CoPd5 in R32, rhombohedral, under an applied pressure of 3 GPa
functional: BLYP
density of states within about 0.2 eV of the Fermi energy: 1.299 states/eV per atom
electron spin polarization in an energy window around EF: -67.66 %
largest on-site spin moment: 2.143 μB

InTiTe2 in P4/mmm
functional: r2SCAN meta-GGA
density of states within about 0.2 eV of the Fermi energy: 0.463 states/eV per atom
Fermi velocity averaged over the Fermi surface: 5.473 10⁵ m/s
electron spin polarization in an energy window around EF: 46.97 %
largest on-site spin moment: 1.614 μB

ZrAl6 in Fm-3m, cubic
functional: HSE06 hybrid DFT
remark: doubtful
density of states within about 0.2 eV of the Fermi energy: 0.333 states/eV per atom

TiNbSi2As2 in P4mm, tetragonal
functional: HSE06 hybrid DFT
density of states within about 0.2 eV of the Fermi energy: 0.246 states/eV per atom
polycrystalline shear modulus in the Voigt-Reuss-Hill approximation: 111.3 GPa
Young's modulus E in the Hill approximation: 269.9 GPa
c11: 299.6 GPa
c12: 88.34 GPa
c13: 74.61 GPa

FeCo4Zn5 in P4/mmm, tetragonal
functional: DFT (PBEsol)
remark: doubtful: it relaxed to a cell whose proportions differ from the given one's by over 8%
density of states within about 0.2 eV of the Fermi energy: 1.386 states/eV per atom
electron spin polarization in an energy window around EF: -76.66 %
largest on-site spin moment: 2.333 μB

HfTa2Te6 in C2/m, monoclinic, under an applied pressure of 3 GPa
functional: r²SCAN+D3(BJ)
density of states within about 0.2 eV of the Fermi energy: 0.503 states/eV per atom

Hf6AlGa in P-6m2, hexagonal
functional: LAK
density of states within about 0.2 eV of the Fermi energy: 0.671 states/eV per atom

Co3Pd2Ge3 in P3m1, trigonal
functional: HSE12s
density of states within about 0.2 eV of the Fermi energy: 0.306 states/eV per atom
electron spin polarization in an energy window around EF: 1.63 %
largest on-site spin moment: 2.379 μB

Lu2Pt3Pd3 in Pmmm, orthorhombic
functional: TM
density of states within about 0.2 eV of the Fermi energy: 0.757 states/eV per atom

AuLi8 in I4/mmm
functional: DFT (PBEsol)
density of states within about 0.2 eV of the Fermi energy: 0.404 states/eV per atom

MnS in Fm-3m, cubic
functional: r²SCAN+SOC
remark: not the ground state
density of states within about 0.2 eV of the Fermi energy: 0.342 states/eV per atom
largest on-site spin moment: 4.300 μB
largest magnitude of the atomic orbital moment μL: 0.003 μB
experimental value: ordered moment 5 μB (α, for Mn, low temperature, neutron diffraction)

RuPtP in F-43m, cubic, (110) in-plane biaxial strain of -1%
functional: rev-vdW-DF2
density of states within about 0.2 eV of the Fermi energy: 0.343 states/eV per atom
Fermi velocity averaged over the Fermi surface: 8.428 10⁵ m/s

UAuSb2 in P4/nmm, tetragonal
functional: DFT (PBEsol)
remark: not the ground state
density of states within about 0.2 eV of the Fermi energy: 1.858 states/eV per atom
electron spin polarization in an energy window around EF: 79.40 %
largest on-site spin moment: 2.125 μB

LuAu2 in P6/mmm, hexagonal, +1.2% [0001] uniaxial strain
functional: DFT (PBEsol)
density of states within about 0.2 eV of the Fermi energy: 0.613 states/eV per atom
Fermi velocity averaged over the Fermi surface: 5.918 10⁵ m/s
E(ε) − E(0): 1.041 meV/atom
uniaxial normal stress (compression negative): 1.393 GPa

HgGa6Al in P4/mmm, at 10 GPa
functional: MS2
remark: doubtful
density of states within about 0.2 eV of the Fermi energy: 0.306 states/eV per atom

Lu2Co3NiSi4 in C222, orthorhombic
functional: BEEF-vdW
density of states within about 0.2 eV of the Fermi energy: 0.632 states/eV per atom